Calculated properties

Formula & Symmetry & Method & Result \\
\hline
Rh3Sn & P63/mmc & r2SCAN & interband ε2 (3 eV) 18; interband ε2 (5 eV) 7.2 \\
Ge6 Ir7 Mg4 & Im-3m, No. 229 & r2SCAN & interband ε2 (3 eV) 17; interband ε2 (5 eV) 8.1 \\
Al1 Mo4 Ti1 & C2/m, No. 12 & r2SCAN & interband ε2 (3 eV) 25; interband ε2 (5 eV) 14 \\
Fe2 Ni1 Si1 & I4/mmm, No. 139 & r2SCAN & interband ε2 (0.5 eV) 24; interband ε2 (0.75 eV) 30; interband ε2 (1 eV) 29; interband ε2 (1.25 eV) 31; interband ε2 (1.5 eV) 28; interband ε2 (2 eV) 21 \\